First-principles data

[ωB97M-V/SMD//B3LYP-D4] the aqueous cleavage of the Al-O bond of Al(OH)2(H2O)-OAl(OH)2(H2O) (a cluster model of Al2O3) by H2PO4⁻, 3 further explicit waters, etchant at 1 mol/L, an alternative to the lowest path found, a path on which the metal first binds the new group (remark: this method missed its lab check; the metal has fewer neighbors than in many solids, so may react far more easily than its film; the metal may hold too few waters; ωB97M-V's barriers on metals are below measured ones; forms with a further bridge, which can be much lower, were left out): Gibbs energy barrier at 25 °C (largest rise from the reactants or any minimum reached first) = 39.2 kJ/mol
[RPBE on r2SCAN+rVV10 geometries] single Cs atom on a freestanding h-BN sheet, one layer thick, with a divacancy (remark: not checked against measurements): barrier to pass through the sheet from where it lands = 5.72 eV
[r2SCAN+rVV10] Cl-covered TiN(100) at a coverage of 8.4 Cl atoms/nm², starting from the clean surface, reaction 1/2 Cl2(g) → Cl(surface), 0.71 nm^2 surface supercell (remark: not checked against measurements): mean reaction energy (from zero up to this coverage) = -2.33 eV, mean reaction energy (from 5.6 per nm² up to this coverage) = -1.79 eV
[ωB97X-D3(BJ)] gaseous SiMe2F(NHSiMe3)⁺, doublet, cation of: fluorodimethyl(trimethylsilylamino)silane: Hirshfeld charge on the central Si atom = 0.54 e, Hirshfeld charge on each methyl ligand = 0.03 e, Hirshfeld charge on the F atom = -0.16 e, Hirshfeld charge on the trimethylsilylamido ligand = 0.56 e, Hirshfeld spin population on the central Si atom = 0.04, Hirshfeld spin population on each methyl ligand = 0.04
[RPBE + dilute-defect thermodynamics] Zr3Al (space group Pm-3m, cubic), vacant Zr site (remark: not checked against measurements): effective formation energy at low temperature (stoichiometric crystal) = 1.94 eV
[a collision-limit estimate on ωB97M(2)//PBE0-D3(BJ)] the gas-phase reaction ZnH(OiPr) → Zn(OiPr) + H (remark: not checked against measurements): log10 of an upper bound on the high-pressure rate constant in s⁻¹ (200 °C) = -21.0, log10 of an upper bound on the high-pressure rate constant in s⁻¹ (300 °C) = -14.5, log10 of an upper bound on the high-pressure rate constant in s⁻¹ (400 °C) = -9.8
[r2SCAN+rVV10] bare Ru(0001) slab, surface Ru atom (bonded to 9 Ru, and to Cl of the adsorbate; level with the adsorbate-free surface's top heavy atom; one of 8 alike) beside reacted MoOCl4 (split into ClMoO (on Ru) and 3 × Cl (on Ru)), at a coverage of 0.99/nm² (remark: other products may be lower): shortest bond length Ru-Ru = 2.55 Å, longest bond length Ru-Ru = 2.76 Å, bond length Ru-Cl (to the adsorbate) = 2.47 Å
[r2SCAN-D4//ωB97X-D3(BJ)] reactant complex of the gas-phase reaction Si(CH3)3(NHSi(CH3)3) + HOSiH2OSiH2OH → Si(CH3)3(OSiH2OSiH2OH) + Si(CH3)3(NH2), singlet; path: proton relay through the neighboring OH; second reactant: a molecular model of a pair of neighbouring silanols; surface modeled: silica (remark: not checked against measurements): enthalpy at 298 K relative to the separated reactants = -48.4 kJ/mol
[r2SCAN+rVV10 on rev-vdW-DF2 geometries] bare anatase TiO2(101), ordered monolayer of the phosphonic acid C18H39O3P (R-PO(OH)2 → RPO3H* + H*, R = octadecyl, H* on a surface anion) (remark: this kind of calculation missed its lab check; at one density or more, protons moved, so the layer isn't quite the equation's product): packing density with the lowest energy per molecule (out of 2.58, 3.45 and 5.17) = 2.58 molecules/nm²
[r2SCAN-D4//ωB97X-D3(BJ)] gas-phase DI process e⁻ + W(CO)3(NH3) → 2e⁻ + W(CO)3⁺ + NH3 (remark: not checked against measurements): thermochemical threshold energy at 0 K = 9.82 eV
[ωB97M-V/SMD//B3LYP-D4] the aqueous cleavage of the Si-N bond of Si(NH2)-NH at a corner of the cage Si4(NH)6, whose other corners bear H (a cluster model of silicon nitride) by H3PO4, 3 further explicit waters, etchant at 1 mol/L, an alternative to the lowest path found, associative path (remark: this method missed its lab check; ωB97M-V's Si-N barriers are far below those from measured etch rates): Gibbs energy barrier at 25 °C (largest rise from the reactants or any minimum reached first) = 24.4 kJ/mol
[rev-vdW-DF2 on r2SCAN+rVV10 geometries] hydrogenated amorphous silicon-carbon alloy (a-SiC:H) with 42 at.% H (model composition Si40C44H60), reaction Si-H + NH3 → Si-NH2 + H2 of one molecule with one Si-H bond, single representative site, d(Si–H) = 1.49 Å, attacked Si coordination: 2 H + 2 C, leaving H coordination: 1 Si (remark: the same calculation in r2SCAN+rVV10 missed its lab check on reaction energies; the glass is a bond-switching model): reaction energy (from the free gas and the empty glass, with the by-product removed to the gas, negative if favourable) = 0.00 eV